* substitutional P at the Al site 5.5 Å below the Al-terminated γ-TiAl(110) surface, indices of the four-atom cell: rev-vdW-DF2 signed vertical distance of P above the clean slab's top atoms -5.57 angstrom, P offset from the lattice site 0.03 angstrom, d_min(P–Ti) 2.75 angstrom, d_min(P–Al) 2.78 angstrom, Bader charge on P -1.71 e, maximum relaxation distance of any host atom 0.10 angstrom
* one P atom filling a single Ir vacancy 0.3 Å beneath the Al/Ir-terminated (110) facet of IrAl, P relaxes off the site: rev-vdW-DF2 signed vertical distance of P above the clean slab's top atoms 1.28 angstrom, P offset from the lattice site 2.01 angstrom, d_min(P–Ir) 2.28 angstrom, d_min(P–Al) 2.54 angstrom, Bader charge on P -0.71 e, maximum relaxation distance of any host atom 0.16 angstrom
* P in place of one Al atom in the top plane of the Al-terminated RuAl(100) surface: rev-vdW-DF2 signed vertical distance of P above the clean slab's top atoms -0.11 angstrom, P offset from the lattice site 0.11 angstrom, d_min(P–Ru) 2.35 angstrom, d_min(P–Al) 2.75 angstrom, Bader charge on P -0.27 e, maximum relaxation distance of any host atom 0.07 angstrom
* P in place of one Ru atom 2.1 Å below the Ru(0001) surface: rev-vdW-DF2 signed vertical distance of P above the clean slab's top atoms -2.08 angstrom, P offset from the lattice site 0.02 angstrom, d_min(P–Ru) 2.51 angstrom, Bader charge on P -0.16 e, maximum relaxation distance of any host atom 0.10 angstrom
* subsurface interstitial P under the Si-terminated C54-TiSi2(111) surface, axes a < b < c, 1.5 P atoms/nm², most stable site 2.15 to 4.3 Å deep: rev-vdW-DF2 (remark: the clean surface is partly reconstructed; metastable, as a structure with a displaced host atom lies over 1 eV lower) signed vertical distance of P above the clean slab's top atoms -3.33 angstrom, d_min(P–Si) 2.22 angstrom, d_min(P–Ti) 2.49 angstrom, Bader charge on P -1.76 e
* one P atom filling a single Ti vacancy 0.8 Å beneath the Si/Ti-terminated (210) facet of TiSi, axes b < c < a, P relaxes off the site: rev-vdW-DF2 signed vertical distance of P above the clean slab's top atoms -0.48 angstrom, P offset from the lattice site 0.99 angstrom, d_min(P–Si) 2.20 angstrom, d_min(P–Ti) 2.58 angstrom, Bader charge on P -1.06 e, maximum relaxation distance of any host atom 0.62 angstrom
* P in place of one Co atom 1.9 Å below the ferromagnetic Co(0001) surface: rev-vdW-DF2 signed vertical distance of P above the clean slab's top atoms -1.99 angstrom, P offset from the lattice site 0.04 angstrom, d_min(P–Co) 2.43 angstrom, Bader charge on P -0.42 e, change in the slab's magnetic moment -2.9 μB, maximum relaxation distance of any host atom 0.02 angstrom
* one P atom filling a single Si vacancy 1.9 Å beneath the Co/Si-terminated (110) facet of CoSi2: rev-vdW-DF2 signed vertical distance of P above the clean slab's top atoms -1.88 angstrom, P offset from the lattice site 0.02 angstrom, d_min(P–Co) 2.20 angstrom, Bader charge on P -0.21 e, maximum relaxation distance of any host atom 0.12 angstrom
* P_Al in Al3Ta(110) (Al-terminated, top-plane site): rev-vdW-DF2 signed vertical distance of P above the clean slab's top atoms -0.14 angstrom, P offset from the lattice site 0.14 angstrom, d_min(P–Al) 2.51 angstrom, d_min(P–Ta) 2.76 angstrom, Bader charge on P -1.62 e, maximum relaxation distance of any host atom 0.05 angstrom
* substitutional P at a site 2.2 Å below the Rh(111) surface: rev-vdW-DF2 signed vertical distance of P above the clean slab's top atoms -1.87 angstrom, P offset from the lattice site 0.35 angstrom, d_min(P–Rh) 2.39 angstrom, Bader charge on P 0.14 e, maximum relaxation distance of any host atom 0.09 angstrom
* substitutional P at the Al site 4.1 Å below the Al/Co-terminated CoAl(110) surface: rev-vdW-DF2 signed vertical distance of P above the clean slab's top atoms -4.14 angstrom, P offset from the lattice site 0.01 angstrom, d_min(P–Co) 2.30 angstrom, Bader charge on P -0.44 e, maximum relaxation distance of any host atom 0.14 angstrom
* P replacing one Ni atom at a depth of 0.7 Å in Ni-terminated δ-Ni2Si(100), axes b < a < c: rev-vdW-DF2 signed vertical distance of P above the clean slab's top atoms -0.04 angstrom, P offset from the lattice site 0.66 angstrom, d_min(P–Si) 2.36 angstrom, d_min(P–Ni) 2.37 angstrom, Bader charge on P -0.64 e, maximum relaxation distance of any host atom 0.36 angstrom
* single P-for-Cu substitution 3.5 Å under the terminating Al plane of θ-CuAl2(001): rev-vdW-DF2 signed vertical distance of P above the clean slab's top atoms -3.44 angstrom, P offset from the lattice site 0.02 angstrom, d_min(P–Cu) 2.38 angstrom, d_min(P–Al) 2.66 angstrom, Bader charge on P -1.88 e, maximum relaxation distance of any host atom 0.15 angstrom
* substitutional P at a site 4.6 Å below the Pt(111) surface: rev-vdW-DF2 signed vertical distance of P above the clean slab's top atoms -4.02 angstrom, P offset from the lattice site 0.68 angstrom, d_min(P–Pt) 2.33 angstrom, Bader charge on P 0.46 e, maximum relaxation distance of any host atom 0.23 angstrom
* P in place of one Ni atom 5.0 Å below the Ni/Si-terminated NiSi(010) surface, axes b < a < c: rev-vdW-DF2 signed vertical distance of P above the clean slab's top atoms -4.90 angstrom, P offset from the lattice site 0.35 angstrom, d_min(P–Si) 2.31 angstrom, d_min(P–Ni) 2.52 angstrom, Bader charge on P -1.04 e, maximum relaxation distance of any host atom 0.36 angstrom
* substitutional P at a site 1.5 Å below the W(100) surface: rev-vdW-DF2 signed vertical distance of P above the clean slab's top atoms -1.09 angstrom, P offset from the lattice site 0.69 angstrom, d_min(P–W) 2.36 angstrom, Bader charge on P -0.85 e, maximum relaxation distance of any host atom 0.51 angstrom
* P in place of one Cu atom in the top plane of the Cu(111) surface: rev-vdW-DF2 signed vertical distance of P above the clean slab's top atoms 0.01 angstrom, P offset from the lattice site 0.01 angstrom, d_min(P–Cu) 2.53 angstrom, Bader charge on P -0.48 e, maximum relaxation distance of any host atom 0.03 angstrom
* P in place of one Mo atom 2.5 Å below the Mo(111) surface: rev-vdW-DF2 signed vertical distance of P above the clean slab's top atoms -2.68 angstrom, P offset from the lattice site 0.23 angstrom, d_min(P–Mo) 2.36 angstrom, Bader charge on P -0.79 e, maximum relaxation distance of any host atom 0.33 angstrom
* one P atom filling a single Ir vacancy 3.5 Å beneath the Si-terminated (011) facet of IrSi, axes b < a < c: rev-vdW-DF2 (remark: a whole plane shifted sideways, so it may depend on the slab's size) signed vertical distance of P above the clean slab's top atoms -3.31 angstrom, P offset from the lattice site 0.48 angstrom, d_min(P–Ir) 2.40 angstrom, d_min(P–Si) 2.40 angstrom, Bader charge on P -0.31 e, maximum relaxation distance of any host atom 0.55 angstrom
* P in place of one Nb atom 3.3 Å below the Si-terminated NbSi2(10-12) surface, P relaxes off the site: rev-vdW-DF2 (remark: metastable, as a structure with a displaced host atom lies lower) signed vertical distance of P above the clean slab's top atoms -3.17 angstrom, P offset from the lattice site 0.94 angstrom, d_min(P–Si) 2.33 angstrom, d_min(P–Nb) 2.68 angstrom, Bader charge on P -1.16 e, maximum relaxation distance of any host atom 0.50 angstrom
* P_Si in TaSi2(10-12) (Si-terminated, top-plane site): rev-vdW-DF2 signed vertical distance of P above the clean slab's top atoms -0.06 angstrom, P offset from the lattice site 0.07 angstrom, d_min(P–Si) 2.48 angstrom, d_min(P–Ta) 2.60 angstrom, Bader charge on P -0.91 e, maximum relaxation distance of any host atom 0.06 angstrom
* P in place of one Ni atom in the top plane of the ferromagnetic Ni(111) surface: rev-vdW-DF2 signed vertical distance of P above the clean slab's top atoms -0.11 angstrom, P offset from the lattice site 0.11 angstrom, d_min(P–Ni) 2.36 angstrom, Bader charge on P -0.30 e, change in the slab's magnetic moment -2.3 μB, maximum relaxation distance of any host atom 0.02 angstrom
* P in place of one N atom 2.1 Å below the TiN(100) surface: rev-vdW-DF2 signed vertical distance of P above the clean slab's top atoms -2.02 angstrom, P offset from the lattice site 0.12 angstrom, d_min(P–Ti) 2.22 angstrom, Bader charge on P -1.28 e, maximum relaxation distance of any host atom 0.37 angstrom
* substitutional phosphorus impurity on a host site 0.7 Å below the stepped (211) face of iridium: rev-vdW-DF2 signed vertical distance of P above the clean slab's top atoms -0.88 angstrom, P offset from the lattice site 0.34 angstrom, d_min(P–Ir) 2.39 angstrom, Bader charge on P 0.20 e, maximum relaxation distance of any host atom 0.51 angstrom
* P in place of one Ni atom 0.2 Å below the Al/Ni-terminated NiAl(110) surface, P relaxes off the site: rev-vdW-DF2 signed vertical distance of P above the clean slab's top atoms 0.78 angstrom, P offset from the lattice site 1.27 angstrom, d_min(P–Ni) 2.31 angstrom, d_min(P–Al) 2.39 angstrom, Bader charge on P -1.35 e, maximum relaxation distance of any host atom 0.14 angstrom
* P substituting for one Pd atom in the first layer of the Pd(100) surface: rev-vdW-DF2 signed vertical distance of P above the clean slab's top atoms -0.40 angstrom, P offset from the lattice site 0.40 angstrom, d_min(P–Pd) 2.45 angstrom, Bader charge on P 0.19 e, maximum relaxation distance of any host atom 0.39 angstrom
* subsurface phosphorus occupying an interstitial position in Al(111), 2.0 P atoms/nm², most stable site 2.15 to 4.3 Å deep: rev-vdW-DF2 (remark: a host atom moved far off its site; metastable, as a structure with a displaced host atom lies lower) signed vertical distance of P above the clean slab's top atoms -3.05 angstrom, d_min(P–Al) 2.32 angstrom, Bader charge on P -2.38 e